Simulation summary

pentatitanium trisilicide (Ti5Si3) in P6_3/mcm, no. 193, substitutional beryllium impurity at the silicon site
functional: DFT-r2SCAN
magnetic moment on the Be atom: 0 Bohr magnetons
trace of the relaxation volume tensor: -2.5 Å3
nearest Be–Ti separation: 2.52 Å
nearest Be–Si separation: 3.01 Å

interstitially incorporated Be in amorphous Ti35Al15N50, largest-void insertion with ionic relaxation, mean of the per-site values
functional: DFT-r2SCAN
remark: a learned potential made the glass
magnetic moment on Be at its relaxed site: 0 Bohr magnetons
nearest-neighbor distance of Be in the relaxed structure: 1.64 Å

V2AlC in P63/mmc, Be on C's site
functional: DFT-r2SCAN
magnetic moment on the Be atom: 0 Bohr magnetons
trace of the relaxation volume tensor: 4.7 Å3
nearest Be–V separation: 2.11 Å